DFT results

the gas-phase reaction Mo(CO)5(PF3) → Mo(CO)5 + PF3
functional: ωB97M-V//PBE0-D3(BJ)
remark: this method missed its lab check
free energy change ΔG for the reaction at 500 K, 1 bar: 68 kJ mol⁻¹
free energy change ΔG for the reaction at 700 K, 1 bar: 32 kJ mol⁻¹